First-principles data

HISS + transition-state theory with a kT/h prefactor predicts that a C DB with three Si nearest neighbours near the interface of SiO2/4H-SiC, polar faces (0.8 Å into the 4H-SiC from interface 2, the C face, (000-1), of 4H-SiC against SiO2, total charge 0, reaction: C• + H2 → C-H + H) (remark: one path at one site in one model; the products have a lower arrangement; the same calculation in HSE06 missed its lab check) has a log10 of the backward rate constant in s⁻¹, including ZPE correction, at 125 °C of 10.5 and a log10 of the backward rate constant in s⁻¹, including ZPE correction, at 400 °C of 11.7.